Computed values

According to LAK ΔSCF on r2SCAN geometries, a Ga atom (neighbours O at 1.76, 1.84, 1.86 and 1.89 Å; nearest metal Ga at 2.81 Å) in InGaZnO4 in a low-density amorphous state at 4.75 g/cm³ (defect-free, quenched sample 5) (remark: not checked against measurements; a learned potential made the glass) has a core-level Ga 2p binding-energy shift (relative to its element's mean in the defect-free film) of -0.27 eV.